First-principles data

r2SCAN+rVV10 predicts that the reaction C4H7O* + H2 → butanal + H* at a full inhibitor layer of butanal (bound by butanal → C4H7O* + ½ H2; 5.6 per nm²) on bare TiN(100) (1.78 nm² cell) has a zero-point correction to the transition-state energy (relative to the separated reactants) of 0.06 eV.
r2SCAN+rVV10 gives the reaction C4H4N* + H2O → pyrrole + OH* at a full inhibitor layer of pyrrole (bound by pyrrole → C4H4N* + ½ H2; 4.7 per nm²) on clean W(110) surface (1.48 nm² cell) a zero-point correction to the transition-state energy (relative to the separated reactants) of -0.01 eV.
r2SCAN+rVV10 predicts that the reaction Si-H* + MoO2Cl2 → Si-(MoO2Cl2·H)* on Si(110), with one H on each top Si atom (1.25 nm² cell) has a zero-point correction to the transition-state energy (relative to the separated reactants) of 0.01 eV.
r2SCAN+rVV10 gives the reaction Ru(acac)(CO)2* + H2 → RuH(CO)2* + Hacac on Cu2O(100) with 5.6 bridging OH per nm² (a model of copper's native oxide), carrying the product of O-H* + Ru(acac)2(CO)2 → O-Ru(acac)(CO)2* + Hacac (1.43 nm² cell) (remark: the precursor's own reaction is doubtful; the reference surface relaxed to a lower form; the surface rearranged as it relaxed) a zero-point correction to the transition-state energy (relative to the separated reactants) of 0.09 eV.